Computed values

Si (Pm-3n) | HSE06 hybrid DFT (remark: doubtful: the k-mesh, or the interpolation on it, may be too coarse) | N(E) within ~0.2 eV of EF 0.328 states/eV per atom
TlGeTe3 (P21/m), at 1.5 GPa | r2SCAN meta-GGA (remark: doubtful: the cells may differ in a second way, such as a distortion that only some of them made, so their differences needn't come from the stated change) | N(E) within ~0.2 eV of EF 0.365 states/eV per atom
TiCo3 (I4/mmm) | TM | N(E) within ~0.2 eV of EF 1.127 states/eV per atom | mean Fermi velocity ⟨vF⟩ 2.286 10⁵ m/s | DOS spin polarization near EF -68.99 % | largest local spin magnetic moment μ_spin 1.289 μ_B
ZrPt6Cu (P4/mmm) | r2SCAN meta-GGA | N(E) within ~0.2 eV of EF 0.838 states/eV per atom
hcp Zn (P63/mmc) | HSE03 (remark: doubtful: the k-mesh, or the interpolation on it, may be too coarse) | N(E) within ~0.2 eV of EF 0.200 states/eV per atom | mean Fermi velocity ⟨vF⟩ 14.11 10⁵ m/s
NdNiAl2 (Cmcm), uniaxial [001] strain of -2% | r2SCAN meta-GGA | N(E) within ~0.2 eV of EF 0.621 states/eV per atom | DOS spin polarization near EF 0.81 % | largest local spin magnetic moment μ_spin 2.894 μ_B
PbSiC2 (Pmm2), at 1.5 GPa | rev-vdW-DF2 | N(E) within ~0.2 eV of EF 0.340 states/eV per atom
Y2Pt4ZnIn3 (P-4m2) | DFT (PBEsol) | N(E) within ~0.2 eV of EF 0.422 states/eV per atom
NbRu2Al3 (P4/mmm), strained +2.25% in shear between [001] and [100] | DFT-LDA | N(E) within ~0.2 eV of EF 0.717 states/eV per atom | strain energy Es 2.800 meV per atom | shearing stress 2.850 GPa
YRuPt (Imma) | optB88-vdW | N(E) within ~0.2 eV of EF 0.735 states/eV per atom
MgHf5 (P-62m) | DFT-LDA | N(E) within ~0.2 eV of EF 0.922 states/eV per atom
MgLaNi2Ga2 (P-3m1), +1.6% biaxial strain parallel to (0001) | DFT (PBEsol) | N(E) within ~0.2 eV of EF 0.646 states/eV per atom | strain energy Es 5.089 meV per atom | avg. in-plane stress (+ = tension) 3.107 GPa
USbSe (P4/nmm) | r2SCAN meta-GGA | N(E) within ~0.2 eV of EF 0.659 states/eV per atom | DOS spin polarization near EF 74.89 % | shear modulus (VRH average) 44.49 GPa | Young's modulus (Voigt–Reuss–Hill average) 110.1 GPa | stiffness matrix element C11 125.3 GPa | stiffness matrix element C12 70.58 GPa
SrLaRu2Ge2 (P4mm), +2.25% shear strain between [100] and [001] | DFT (PBEsol) | N(E) within ~0.2 eV of EF 0.755 states/eV per atom | strain energy Es 0.851 meV per atom | shearing stress 0.541 GPa
Ca6Zn2N (Fm-3m), on the lattice of Ca6Mg2N | HSE06 hybrid DFT (remark: doubtful) | N(E) within ~0.2 eV of EF 0.590 states/eV per atom
Hf5C4O (R-3m), uniaxial [11-20] strain of -1% | HSE12 | N(E) within ~0.2 eV of EF 0.223 states/eV per atom
Ti2Co4GaAl (P4/mmm) | SCAN | N(E) within ~0.2 eV of EF 0.286 states/eV per atom | DOS spin polarization near EF 91.25 % | largest local spin magnetic moment μ_spin 0.888 μ_B
Rh | r2SCAN+SOC | N(E) within ~0.2 eV of EF 1.254 states/eV per atom
Hf2TaS2Se4 (P3m1), uniaxial [0001] strain of +0.8% | HSE06 hybrid DFT | N(E) within ~0.2 eV of EF 0.210 states/eV per atom
Fe2CrMn (Fm-3m) | DFT (PBEsol) | N(E) within ~0.2 eV of EF 0.997 states/eV per atom | mean Fermi velocity ⟨vF⟩ 2.574 10⁵ m/s | DOS spin polarization near EF 49.64 % | shear modulus (VRH average) 96.41 GPa | Young's modulus (Voigt–Reuss–Hill average) 256.0 GPa | stiffness matrix element C11 311.3 GPa
CaNiSi2 (P63/mmc), uniaxial [0001] strain of +1% | r2SCAN meta-GGA | N(E) within ~0.2 eV of EF 0.293 states/eV per atom | strain energy Es 0.570 meV per atom | axial stress under uniaxial loading (tensile positive) 1.039 GPa
IrPb2 (Fm-3m) | vdW-DF2 | N(E) within ~0.2 eV of EF 0.574 states/eV per atom | mean Fermi velocity ⟨vF⟩ 6.083 10⁵ m/s | shear modulus (VRH average) 15.28 GPa | Young's modulus (Voigt–Reuss–Hill average) 42.46 GPa | stiffness matrix element C11 102.2 GPa | stiffness matrix element C12 44.95 GPa
AgAuSn (F-43m) | DFT (PBEsol) | N(E) within ~0.2 eV of EF 0.369 states/eV per atom | mean Fermi velocity ⟨vF⟩ 11.15 10⁵ m/s
Nb2GeSe2 (R-3m), uniaxial [1-100] strain of -1.2% | DFT-LDA | N(E) within ~0.2 eV of EF 0.554 states/eV per atom